DFT results

CuAu-ordered AlAs₂Ga, (001) biaxial strain, ε = +2% | PBE (remark: doubtful) | mean clamped-ion dielectric constant 12.92 | polarization-averaged long-wavelength refractive index 3.595